Simulation summary

1. ordered In0.25Ga0.75S (R3m), neutral gallium self-interstitial (Ga_{i}), 32-atom cell, chemical potentials of the pure elements: r²SCAN+D3(BJ) formation energy 2.20 eV
2. Sc5SiS5 (C2/m), neutral vacant scandium site (VSc) (site 3 of 3), 44-atom cell, chemical potentials of the pure elements: PBEsol formation energy 4.59 eV